Within DFT (LDA), NiAl4Ga in P4/mmm is found to have a formation energy from the elements of -0.28 eV atom⁻¹.
ZrMoN in P4/nmm was studied in DFT-HSE06, where its formation energy from the elements equals -1.22 eV atom⁻¹.
Within PET-OMAD-S (machine-learned potential), Ru3CuAl2 in P3m1 is found to have a formation energy from the elements of 0.02 eV atom⁻¹.
Within rev-vdW-DF2, TiNbAl4 in F-43m is found to have a density of states N(E) averaged over approximately E_F ± 0.2 eV of 0.481 states/eV per atom, a Voigt–Reuss–Hill shear modulus of 92.99 GPa, an E_VRH of 223.9 GPa, a C11 of 261.9 GPa, a C12 of 58.15 GPa and a C44 of 87.49 GPa.